{"formula": "W₃Mo₂Ge₂Si₈", "sg": "C2/m, #12", "case": "(110) slab, film 7.8 angstroms in thickness", "xc": "r²SCAN", "work function Φ [eV]": 4.5}
{"formula": "Hf2NiCu3Al2", "sg": "P3m1", "case": "(11-20) surface, 8.3 Å film", "xc": "r2SCAN+rVV10", "work function Φ [eV]": 4.6}
{"formula": "Mo₂AsS₂", "sg": "P2₁/m, #11", "case": "(110) slab, film 11.2 angstroms in thickness", "xc": "GGA-PBEsol", "remark": "doubtful: the cell's symmetry or starting geometry may have kept it from a lower structure", "work function Φ [eV]": 3.8}
{"formula": "Ti₃Nb₂C₄", "sg": "C2/m, #12", "case": "(001) slab, film 6.5 angstroms in thickness", "xc": "HISS", "work function Φ [eV]": 3.3}
{"formula": "Ba₄TeI₄", "sg": "C2/m, #12", "case": "(010) slab, film 7.3 angstroms in thickness", "xc": "r²SCAN", "work function Φ [eV]": 2.0}
{"formula": "MnPt2Zn8", "sg": "Immm", "case": "(010) surface, 10.5 Å film", "xc": "optB88-vdW", "remark": "not the ground state", "work function Φ [eV]": 4.2}
{"formula": "Mg₅PdAg₄", "case": "(101) film, ≈13-Å-thick layer, film plane {510} in the underlying cubic frame, outermost Ag exchanged for Cu", "xc": "HSE", "work function Φ [eV]": 3.7}
{"formula": "ScIn₂N₃", "sg": "P-3m1, #164", "case": "(10-10) slab, film 8.5 angstroms in thickness", "xc": "r²SCAN", "work function Φ [eV]": 5.1}